DFT results

compound, system, functional, remark, quadrupole coupling C_Q of ¹⁷O [MHz]
"gallium zinc oxide (amorphous, 2 Ga per 1 Zn)", "O atom (bonded to 2 Ga and 1 Zn; 3.80 Å from the defect) at an O vacancy (charge +2; the missing O was bonded to 3 Ga; nearest metals Ga at 2.2 Å, Ga at 2.2 Å, Ga at 2.8 Å, Ga at 3.3 Å and Zn at 3.4 Å)", LAK on r2SCAN geometries, "such values missed their lab check; a learned potential made the glass; includes a lasting rearrangement of the glass; the sign means little, as η is near 1", -4.24